Computed values

Formula; Symmetry; Theory; Average DOS within approximately ±0.2 eV of the Fermi level [states/eV per atom]; Electron spin polarization in an energy window around EF [%]; Maximum site-projected spin moment [μB]
NdPt2Si2 (neodymium platinum silicide); I4/mmm; DFT (PBEsol); 1.554; 49.20; 2.991